First-principles data

Within LDA, neutral As_Sb (site 2 of 3) in As3Ga4In2Sb3 in P3m1 (36-atom cell, from the pure elements) (remark: doubtful: it includes the strain energy of another functional's geometry) is found to have a formation energy E_f of 0.0 eV.

Within TPSS, neutral V_Mg in AgMgSb in I-4m2 (under +1.2% of biaxial strain in the (001) plane, 24-atom cell) is found to have an electronic density of states near the Fermi level (within about 0.4 eV) of 0.218 states/eV per atom.

Within PBEsol, Ni substituting for Cu in CuSe2 in Pa-3 (1 in 8) is found to have an electronic density of states near the Fermi level (within about 0.4 eV) of 0.554 states/eV per atom.

Within PBE, neutral V_As (site 3 of 3) in AsGaInP in P3m1 (36-atom cell) is found to have an average outward movement of the atoms coordinating the defect site of -0.214 angstrom and a maximum host-atom displacement of 0.442 angstrom.

Measurements on Si (Cmcm) find a band gap of 1.3 eV (open-framework Si24, quasidirect). Within AM05, open-framework Si (Si24) is found to have a calculated band gap of 0.5 eV.

Within PBE, GaGe2SbTe5 in P3m1 is found to have an electronic density of states near the Fermi level (within about 0.4 eV) of 0.328 states/eV per atom.

Within PBEsol, MgBeO2 in P3m1 is found to have an a of 3.006 angstrom, a cell length c of 4.817 angstrom, a ρ_calc of 2.877 g/cm3, an average nearest-neighbor distance of 1.718 angstrom and a shortest interatomic distance of 1.588 angstrom.

The (010) surface of CrF2 in P21/c (4.6 Å film) was studied in PBE+U, where its electron affinity (EA) equals 4.8 eV.

In the lab, ZrO2 (tetragonal, P42/nmc) shows a smallest direct gap of 5.87 eV (film, nanostructure, 5 nm layers in Al2O3 nanolaminate, Al2O3 absorption subtracted, optical transmission and reflection). ZrO2 in P42/nmc was studied in r2SCAN, where its calculated minimum vertical band gap equals 4.712 eV.

B3 BeTe was studied in GLLB-SC, where its CBM effective mass equals 0.35 m_e.

AlGaN6Sc4 in C2/m was studied in PET-OMat-S (machine-learned potential), where its formation energy from the elements equals -1.5 eV/atom.

FeNiPdPt in Pmmm was studied in MACE-MPA-0 (machine-learned potential), where its GH equals 83.27 GPa, its VRH-averaged elastic modulus E equals 218.4 GPa and its polycrystalline Poisson's ratio ν (Hill average) equals 0.312.